Compound	Symmetry	Case	experiment	Theory	Heat of formation [eV per atom]
tetragonal CaLu2Pd3	P4/mmm, #123	-	-	r²SCAN	-0.88
monoclinic Si2B3ON5	Cm, #8	-	-	r²SCAN	-1.51
orthorhombic ZrSBr	Pmmn, #59	-	-	rev-vdW-DF2	-1.62
LuNiGa4	Cmcm	-	-	r²SCAN	-0.52
tetragonal RbScH4	P4/mmm, #123	-	-	r²SCAN	-0.33
orthorhombic La4O4Se3	Amm2, #38	-	-	r²SCAN	-3.13
Na2HgI4	P-4m2	-	-	HSE06	-0.88
hexagonal YRhP	P6_3/mmc, #194	-	-	r²SCAN	-1.37
trigonal potassium scandium molybdate	P-3m1, #164	-	-	r²SCAN	-2.58
ZnBe2F6	C2	-	-	r²SCAN	-3.15
orthorhombic tin(II) chloride fluoride	Pnma, #62	-	-	r²SCAN	-1.80
orthorhombic AgInSn	Fmmm, #69	-	-	r²SCAN	0.05
tetragonal V4OsSi3	P-4m2, #115	-	-	r²SCAN	-0.47
Hf4GaAlC2	P-6m2	-	-	r²SCAN	-0.81
Rb2Cr2O7	C2/c	-	-	r²SCAN+rVV10	-2.06
orthorhombic KCuZrS3	Cmcm, #63	-	-	r²SCAN	-1.49
tetragonal lithium zinc phosphide	P-4m2, #115	-	-	r²SCAN	-0.56
Ag4BrCl3	Pm-3m	-	-	HSE06	-0.57
rhombohedral SrCdSn2O6	R3, #146	-	-	r²SCAN	-2.03
hexagonal Nb2PN	P-6m2, #187	-	-	r²SCAN+rVV10	-1.08
SrDyTlPb	P4mm	-	-	r²SCAN	-0.54
monoclinic KSi2N3	Cc, #9	-	-	HSE06	-0.72
CuZrTe2	Pm	-	-	r²SCAN+rVV10	-0.61
cubic Na3AuO	Pm-3m, #221	-	-	r²SCAN+rVV10	-0.90
rhombohedral CuAu3S2	R-3m, #166	-	-	r²SCAN+rVV10	-0.05
Na3H(OH)2	Imm2	-	-	r²SCAN	-1.11
orthorhombic IrSCl	Pmmn, #59	-	-	r²SCAN+rVV10	-0.61
CaGa4O7	C2/c	-	-	r²SCAN+rVV10	-2.34
orthorhombic calcium sulphate	Ama2, #40	without spin polarization	CaSO4 (insoluble form, Cmcm): formation enthalpy -1434.1 kJ/mol (298 K)	r²SCAN	-2.37
monoclinic Hg3SO4	C2, #5	-	-	r²SCAN+rVV10	-0.90
trigonal Na2Li16Sb	P-3m1, #164	-	-	r²SCAN	-0.09
hexagonal RbMo3O9	P6/mmm, #191	-	-	r²SCAN+rVV10	-2.18